DFT results

Q: What does rev-vdW-DF2 give for Sr3N in #193?
A: The net magnetic moment is 0.00 μB/atom.

Q: What does PBEsol, quasi-harmonic to first order give for Y2PdAg2 in #139?
A: The mean linear thermal expansion at 300 K by PBEsol is 14.4 10⁻⁶/K, the mean linear thermal expansion from 300 to 1000 K by PBEsol is 14.8 10⁻⁶/K, the mean Grüneisen parameter at 300 K by PBEsol is 2.00 and the thermal pressure coefficient at 300 K by PBEsol is 3.97 MPa/K.